[DFT (r2SCAN)] RbFeS2 (C2/c), using the RbFeSe2 cell parameters: magnetization M = 0.00 Bohr magnetons per atom
[r²SCAN+rVV10] Co3Ag2Ni3 (P3m1): magnetization M = 0.98 Bohr magnetons per atom
[DFT (r2SCAN)] RbCeS2 (R-3m), uniaxial [1-100] strain of +1.2%: magnetization M = 0.25 Bohr magnetons per atom
[DFT-PBEsol] CrCu2Pd (P4/mmm): magnetization M = 1.02 Bohr magnetons per atom
[N12] Eu2FeH6 (Fm-3m), biaxial ε∥ = +0.5%, (001) plane: magnetization M = 1.56 Bohr magnetons per atom
[hybrid DFT (HSE06)] IrPt2Fe (Pmmm) (remark: not the ground state): magnetization M = 1.39 Bohr magnetons per atom
[SCAN+rVV10] Fr2MnCdBrCl5 (Cm): magnetization M = 0.50 Bohr magnetons per atom
[PBEsol+SOC] VPbO2 (R-3m), +1% uniaxial strain along [11-20]: magnetization M = 0.44 Bohr magnetons per atom
[rev-vdW-DF2] ZrRhCoAl (F-43m) (remark: not the ground state): magnetization M = 0.21 Bohr magnetons per atom
[DFT (LDA)] CoMn2Ni (P4/mmm) (remark: not the ground state): magnetization M = 0.00 Bohr magnetons per atom
[DFT (r2SCAN)] RhMn (Pm-3m), on the lattice of RhGa: magnetization M = 2.06 Bohr magnetons per atom
[DFT-PBEsol] TiPt2Se4Te2 (P-3m1), uniaxial strain ∥ [11-20]: +2%, transverse dimensions constant: magnetization M = 0.03 Bohr magnetons per atom